Simulation summary

crystal & space group & system & theory & result \\
\hline
C10H17 & P-1 & - & the Bethe-Salpeter equation (on r²SCAN's bands) & binding energy of the lowest singlet exciton by the Bethe-Salpeter equation 0.901 eV; height of the first bright exciton above the lowest singlet 0.000 meV; separation of the lowest singlet from the first that isn't dark 0.000 meV; total oscillator strength of the first bright exciton 3.75 per nm³; best-polarised oscillator strength of the first bright exciton 11.3 per nm³; height of the lowest singlet exciton above the lowest triplet 2022.8 meV \\
SiO(SO3) & Pnma & gap: G0W0 & the Bethe-Salpeter equation (on r²SCAN's bands) & binding energy of the lowest singlet exciton by the Bethe-Salpeter equation 2.576 eV; height of the first bright exciton above the lowest singlet 80 meV; separation of the lowest singlet from the first that isn't dark 80 meV; total oscillator strength of the first bright exciton 1.70 per nm³; best-polarised oscillator strength of the first bright exciton 5.1 per nm³; height of the lowest singlet exciton above the lowest triplet 1267.2 meV \\
Mg4(NO3)(OH)5F2 & P1 & - & the Bethe-Salpeter equation (on r²SCAN's bands) & binding energy of the lowest singlet exciton by the Bethe-Salpeter equation 4.641 eV; separation of the lowest singlet from the first that isn't dark 2927 meV; height of the lowest singlet exciton above the lowest triplet 460.0 meV \\
Ba3WN4 & I-43m & - & the Bethe-Salpeter equation (on r²SCAN's bands) & binding energy of the lowest singlet exciton by the Bethe-Salpeter equation 0.204 eV; height of the lowest singlet exciton above the lowest triplet 18.9 meV; best-polarised oscillator strength of the first bright exciton 0.7 per nm³; total oscillator strength of the first bright exciton 0.68 per nm³; separation of the lowest singlet from the first that isn't dark 3 meV; separation of the first bright exciton from the lowest singlet 3.0 meV \\